Calculated properties

| Crystal | Symmetry | Method | Result |
|---|---|---|---|
| BFe₆Ga₂ | P6̄2m | r²SCAN+DMFT at 600 K with a fixed double counting | change in resistivity ρ on lowering the assumed scattering rate from Γ to Γ/10 3 %; paramagnetic PF (DMFT, 600 K) 0.1 μW/(cm K²); κe(600 K) from paramagnetic DMFT 10.6 W/m·K |
| Fe2Be | I4/mcm | r²SCAN+DMFT at 600 K with a fixed double counting | change in resistivity ρ on lowering the assumed scattering rate from Γ to Γ/10 14 %; κe(600 K) from paramagnetic DMFT 14.4 W/m·K |